Calculations on SnCa5 [Cmmm, no. 65] with r²SCAN yield a formation energy per atom of -0.3 eV atom⁻¹. Calculations on RbLaSe2 [P63/mmc] with HSE yield a calculated VBM–CBM gap of 3.0 eV. Calculations on Pa2O2Se [P-3m1] with r²SCAN yield a PDOS(EF) of protactinium 6d orbitals per eV per atom of Pa of 0.19, a PDOS(EF) of protactinium 5f orbitals per eV per atom of Pa of 1.50, a PDOS(EF) of oxygen 2p orbitals per eV per atom of O of 0.016 and a PDOS(EF) of selenium 4p orbitals per eV per atom of Se of 0.031. With r²SCAN, we obtain for LaY2Au2 [P4/mbm] a DOS at EF with SOC of 1.01 per eV per atom. Calculations on TiK2Br4F2 [C2/m, no. 12] with r2SCAN+rVV10 yield a V/N of 25 Å3/atom. With r2SCAN+rVV10, we obtain for Nb4AgS8 [R3m, no. 160] a ρλ along the worst axis of 273 ×10⁻¹⁶ Ω m² and a charge-current spin polarization Pj of 5 %. Calculations on AgCu4La2Ge3 [P-4m2, no. 115] with r²SCAN yield a B0 of 100 GPa. Calculations on AuPt2Zr2 [P4/mbm, no. 127] with r²SCAN yield a B0 of 171 GPa.